One impact of a neutral 6.8 eV Xe atom on bare Pt(111) (incident at 45° from the normal, on a line that passes 1.72 Å from Pt at the top and 1.99 Å from Pt at the top, slab at 0 K) was studied in r²SCAN molecular dynamics (remark: one trajectory, not a mean), where its kinetic energy of the atoms that stay (at the run's end, after 417 fs) equals 0.75 eV, its gain in potential energy (at the run's end, after 417 fs) equals 0.94 eV and its energy carried off by the damping that stands for the surrounding solid (at the run's end, after 417 fs) equals 0.49 eV.
One impact of a neutral 15 eV He atom on bare W(100) surface (incident along the normal, on a line that passes 1.46 Å from W at the top and 1.59 Å from W at the top, slab at 0 K) was studied in r²SCAN molecular dynamics (remark: one trajectory, not a mean), where its kinetic energy of the atoms that stay (at the run's end, after 169 fs) equals 3.14 eV, its gain in potential energy (at the run's end, after 169 fs) equals 3.76 eV and its energy carried off by the damping that stands for the surrounding solid (at the run's end, after 169 fs) equals 0.57 eV.